Calculated properties

the reaction Ni(C2H5)Cl* + H* → NiCl* + C2H6* on Al-terminated NiAl(100) was studied in rev-vdW-DF2, where its Ni-C separation at the saddle point for the dissociating bond equals 2.08 Å, its C-H separation at the saddle point for the nascent bond equals 1.60 Å, its imaginary frequency of the transition state (magnitude, rigid slab) equals 938 cm^-1, its total net Bader charge of the adsorbed species in the TS geometry equals -2.07 e and its ZPE correction to E<sub>a</sub>,fwd equals 0.01 eV.

Within optB88-vdW//rev-vdW-DF2, IrCp(CO)2 adsorbed on Ir(100) (remark: the same calculation in rev-vdW-DF2 missed its lab check; an adsorbate's ring lies on the surface, and has nearly left its metal) is found to have a binding energy to the surface (negative if bound) of -4.53 eV and a formation energy w.r.t. Ir(s) + CH<sub>4</sub>(g) + H<sub>2</sub>O(g) + H<sub>2</sub>(g) of 5.60 eV.

oxygen diffusion from below toward the Ru(0001) surface (least strongly bound atom of the O adlayer (15.7 nm⁻², 9 per cell), from its lowest-energy site within 2.15 Å below the surface to its lowest-energy adsorption site, other adatoms remaining on the surface) was studied in rev-vdW-DF2 (remark: not checked against measurements), where its overall activation barrier E<sub>a</sub> (not ZPE-corrected) equals 2.49 eV, its change in the energy barrier on including zero-point energy equals -0.03 eV and its attempt frequency at 300 °C equals 8.6e+12 s⁻¹.

gaseous Ga(C13H25N2)(C4H9)2 (C13H25N2 has SMILES CC(=CC(C)=NC(C)(C)C)[N-]C(C)(C)C, C4H9 has SMILES [CH2-]C(C)C) (from the crystal with space group P21/c, 4 formula units per primitive cell, hypothetical packing copied from the Al analogue) was studied in rev-vdW-DF2, where its dipole moment μ equals 1.92 D, its average Ga-N bond distance equals 2.029 Å and its average Ga-C bond distance equals 2.015 Å.

Within r2SCAN on r2SCAN+rVV10 geometries, a t-Hf<sub>0.5</sub>Zr<sub>0.5</sub>O<sub>2</sub> (100) slab in vacuum (P42/nmc, 8 cation layers) (Miller indices referred to a 3.6 × 3.6 × 5.2 Å cell, alternating Hf and Zr planes, 3 H<sub>2</sub>O adsorbed per 37 Å² cell on each surface) (remark: the same calculation in r2SCAN+rVV10 missed its lab check; the bare film is only metastable; it may have no barrier to the lower form; only metastable) is found to have a [E(slab + n H<sub>2</sub>O) − E(bare slab) − n E(H<sub>2</sub>O)]/n of -1.458 eV.

Within rev-vdW-DF2, the band of the Si-O stretch of OH bonded to Si (mixed with the bend of OH bonded to Si; motion of the slab's own bonds; the lower in wavenumber of 2 such; one mode per cell) at the reacting site after the step O-SiMe3* + AlMe3 → O-AlMe2* + SiMe4 (earlier: SiMe3(NMe2) binds at O-H and loses NMe2 as HNMe2) on α-cristobalite SiO2(101) with 4.9 single silanols per nm² (1.6 nm² cell) (remark: the product may have lower forms) is found to have a mean length of the bonds involved in the stretch of 1.653 Å.

The band of the N-N stretch of NH2 bonded to Mo and N (mixed with the wag of NH2 bonded to Mo and N; one mode per cell) at the reacting site after the step N2H4 → NHNH2* + H* (N2H4 dissociates at a bond to H) on Mo(110) with O occupying threefold hollows at half-monolayer coverage, (2×1) (1.1 nm² surface cell) was studied in rev-vdW-DF2 (remark: the product may have lower forms), where its mean length of the bonds involved in the stretch equals 1.431 Å.

initially bare rutile TiO2(110), after replacing 3.5 O per nm² by S (1.15 nm² cell) was studied in r2SCAN+rVV10 (remark: sensitive to the slab's thickness), where its average Bader charge on added S atoms coordinated to 3 Ti equals -0.93 e and its mean S-Ti bond length for added S bonded to 3 Ti equals 2.445 Å.